Computed values

- tetragonal Na<sub>6</sub>AsPS<sub>8</sub> in P-4, neutral missing sodium atom (VNa) (site 3 of 4), supercell of 32 atoms: r2SCAN mean outward shift of the defect site's first shell of neighbours 0.083 Å, largest shift of a host atom 0.316 Å
- monoclinic Ta<sub>2</sub>ScLuO<sub>8</sub> in P2, neutral lutetium-on-tantalum antisite defect (LuTa) (site 1 of 2), supercell of 24 atoms: PBEsol mean outward shift of the defect site's first shell of neighbours 0.154 Å, largest shift of a host atom 0.233 Å
- HfTi2VO8 in Cmmm, neutral O vacancy (next to 1 Hf and 2 Ti), 24-atom cell: LDA mean outward shift of the defect site's first shell of neighbours 0.298 Å, largest shift of a host atom 0.419 Å
- Mo2Se3Te in P3m1, neutral Se vacancy (site 1 of 3), 24-atom cell: PBE+D3(BJ) mean outward shift of the defect site's first shell of neighbours -0.036 Å, largest shift of a host atom 0.046 Å
- tetragonal ordered Si<sub>0.5</sub>Ge<sub>2.5</sub>N<sub>4</sub> in I-4, neutral missing germanium atom (VGe) (site 2 of 2), supercell of 28 atoms: r2SCAN mean outward shift of the defect site's first shell of neighbours -0.004 Å, largest shift of a host atom 0.080 Å
- rhombohedral zinc orthotellurate in R3, neutral missing zinc atom (VZn) (site 3 of 3), supercell of 40 atoms: r2SCAN mean outward shift of the defect site's first shell of neighbours 0.147 Å, largest shift of a host atom 0.162 Å
- monoclinic Ge<sub>7</sub>Si<sub>5</sub> in Cm, neutral missing silicon atom (VSi) (site 4 of 5), supercell of 36 atoms: PBE mean outward shift of the defect site's first shell of neighbours -0.251 Å, largest shift of a host atom 0.378 Å
- HfGeO4 in Cmmm, neutral Hf vacancy, 48-atom cell: PBE mean outward shift of the defect site's first shell of neighbours 0.118 Å, largest shift of a host atom 0.252 Å
- tetragonal Nb<sub>2</sub>TaK<sub>3</sub>O<sub>9</sub> in P4mm, neutral missing niobium atom (VNb) (site 1 of 2), supercell of 30 atoms: PBE mean outward shift of the defect site's first shell of neighbours 0.133 Å, largest shift of a host atom 0.286 Å
- tetragonal Sc<sub>2</sub>CaCO<sub>2</sub> in I4/mmm, neutral missing calcium atom (VCa), supercell of 30 atoms: PBE mean outward shift of the defect site's first shell of neighbours 0.288 Å, largest shift of a host atom 0.295 Å
- monoclinic BiIn<sub>2</sub>Ni<sub>6</sub>Sb in P2, neutral missing indium atom (VIn) (site 1 of 2), supercell of 30 atoms: PBEsol mean outward shift of the defect site's first shell of neighbours 0.108 Å, largest shift of a host atom 0.745 Å
- rock-salt lead telluride in Fm-3m, neutral missing tellurium atom (VTe), supercell of 32 atoms: PBEsol mean outward shift of the defect site's first shell of neighbours -0.114 Å, largest shift of a host atom 0.518 Å